DFT results

crystal	symmetry	system	theory	remark	ρ(300 K) [micro-ohm cm]	observed
YNi3Ga2	Cmmm, orthorhombic	-	r2SCAN	-	17.1	-
V6CuNi	Pm-3, cubic	-	PBEsol	doubtful	139.3	-
Ir2NiCoAl4	Cmmm, orthorhombic	-	PBEsol	-	12.5	-
Ag2Cu3	C2/m	on the lattice of Pd2Cu3	PBEsol	-	1.7	-
Ti2ZnSi	P4/mmm, tetragonal	-	PBEsol	-	17.4	-
PdNiGe	P4/nmm, tetragonal	uniaxial strain ∥ [001]: +1%	PBEsol	-	12.3	-
Ti6ZnTe2	P-62m, hexagonal	-	PBEsol	doubtful	149.9	-
Mg6ZnGa	Pm-3, cubic	-	r2SCAN	-	16.5	-
WMoAl2	Pm	-	PBEsol	-	20.8	-
Ti4Mo	R-3m	-	PBEsol	-	67.5	Ti0.8Mo0.2 (alloy, Im-3m): resistivity = 118 μΩ cm (298 K)
YAuZnAl2	I4mm, tetragonal	-	PBEsol	-	14.9	-
PdPtGeSi	Pmc2_1, orthorhombic	-	r2SCAN	-	20.1	-
Ti2MoNi	P4/mmm, tetragonal	-	PBEsol	-	29.4	-
TiAgZnGa	P4mm, tetragonal	-	PBEsol	-	17.1	-
ordered W0.5Mo0.5Si	P-6m2, hexagonal	-	r2SCAN	-	16.3	-
HfTaAg	P4/nmm, tetragonal	-	r2SCAN	-	29.3	-
Nb2GaP	R-3m, rhombohedral	lattice parameters set to Zr2GaP values	r2SCAN	-	90.6	-
Mo2GaC	P-6m2, hexagonal	-	r2SCAN	-	30.2	-
AuPt3	Pmmm	-	PBEsol	-	10.8	-
HfNbPd	P4/nmm, tetragonal	lattice parameters set to HfNbAg values	PBEsol	-	27.6	-
Ti2AlSn	I-4m2, tetragonal	-	PBEsol	-	28.2	-
GaAl2N2P	P3m1, trigonal	uniaxial strain ∥ [11-20]: -1.5%	PBEsol	-	43.7	-
ScHfRuNi	F-43m, cubic	-	PBEsol	-	11.7	-
YZnBC	P4/nmm, tetragonal	-	r2SCAN	-	23.4	-